crystal & symmetry & system & method & remark & E$_{surf}$ [J/m²] \\
\hline
Ca$_{4}$LiB$_{3}$N$_{6}$ & Im-3m, no. 229 & (111)-oriented surface & r2SCAN & perhaps lowered by a distortion & 1.41 \\